Calculated properties

layered hexagonal phase of AlN containing calcium at 25% and germanium at 25% of the cation sites, constrained to stay flat, stress-free, one quasi-random Al24Ca12Ge12N48 cell | r²SCAN (remark: not checked against measurements) | energy relative to the wurtzite phase 307.2 meV per formula unit